DFT results

Calculations on hafnium disulphide (P3̄m1, no. 164) (1T phase, slip plane (0001), shear direction [11̄00], remaining stresses relaxed to zero) with rev-vdW-DF2 (remark: the same calculation in r2SCAN+rVV10 missed its lab check; the indices depend on the axes' setting, which may be turned 180° about c from the usual one) yield an ideal shear strength (first peak of the true stress) of 0.48 GPa.
Calculations on equiatomic iron-cobalt (Pm3̄m, no. 221) ((110)[11̄1] shear loading, all other σij = 0) with RPBE (remark: the same calculation in PBEsol missed its lab check) yield an ideal shear strength (first peak of the true stress) of 8.47 GPa.
With r2SCAN meta-GGA, we obtain for PtAl2 (Fm-3m) (fluorite-type structure, in shear on (111) along [-1-12], other stresses relaxed) (remark: this method missed its lab check; in r2SCAN an instability sets in before the peak) an ideal shear strength (first peak of the true stress) of 2.75 GPa and a ratio of the ideal strength to the shear modulus of 0.069.
With DFT (PBEsol), we obtain for Y2O3 (Ia-3) (bixbyite-type structure, in shear on (011) along [100], other stresses relaxed) (remark: the same calculation in r2SCAN missed its lab check; earlier instabilities weren't tested) an ideal shear strength (first peak of the true stress) of 13.8 GPa.
With RPBE, we obtain for PdSi (Pnma) (MnP-type structure, axes b < a < c, in shear on (101) along [010], other stresses relaxed) (remark: the same calculation in r2SCAN missed its lab check) an ideal shear strength (first peak of the true stress) of 8.41 GPa.
With r2SCAN meta-GGA, we obtain for cobalt aluminide (Pm3̄m, no. 221) (shear plane (110), shear direction [001], constant isotropic confining pressure 8 GPa, all other stresses relaxed, stress and strain zeroed after pressurization) (remark: not checked against measurements; run without spin, though a magnetic state lies lower at the highest stress) an ideal shear strength (first peak of the true stress) of 29.6 GPa and an engineering shear strain at the peak stress of 28 %.
With r2SCAN meta-GGA, we obtain for an ordered alloy with P on 1 of 8 As sites in GaAs (F-43m) (neutral Ga8As7P cell of symmetry F-43m, in shear on (111) along [11-2], other stresses relaxed) (remark: not checked against measurements; earlier instabilities weren't tested) an ideal shear strength (first peak of the true stress) of 6.52 GPa, an engineering shear strain at the peak stress of 38.5 % and a change in the ideal shear strength from the pure host's of 2.5 %.
With r2SCAN meta-GGA, we obtain for Ga2O3 (R-3c) (corundum-type structure, in shear on (0001) along [-1100], other stresses relaxed) (remark: this method missed its lab check; in r2SCAN an instability sets in before the peak) an ideal shear strength (first peak of the true stress) of 13.3 GPa and a ratio of the ideal strength to the shear modulus of 0.155.
Calculations on tin (I4₁/amd, no. 141) (β-tin type, [001] shear on (010), remaining stresses relaxed to zero) with DFT (PBEsol) (remark: the same calculation in r2SCAN missed its lab check; so low a stress is rough, and there may be a later peak; the functionals may not fail in the same way; the crystal gives way abruptly) yield an ideal shear strength (first peak of the true stress) of 1.41 GPa.
With RPBE, we obtain for ruthenium metal (P6₃/mmc, no. 194) ((0001)[21̄1̄0] shear loading, all other σij = 0) (remark: the same calculation in r2SCAN missed its lab check; in r2SCAN an instability sets in before the peak) an ideal shear strength (first peak of the true stress) of 17.6 GPa.
With RPBE, we obtain for tungsten carbide (P6̄m2, no. 187) (WC-type, (0001)[21̄1̄0] shear, other stress components relaxed) (remark: the same calculation in r2SCAN missed its lab check; in r2SCAN an instability sets in before the peak) an ideal shear strength (first peak of the true stress) of 41.5 GPa.
Calculations on NaCl (Fm-3m) (in shear on (111) along [11-2], other stresses relaxed) with DFT (PBEsol) (remark: the same calculation in r2SCAN missed its lab check; in r2SCAN an instability sets in before the peak) yield an ideal shear strength (first peak of the true stress) of 4.68 GPa.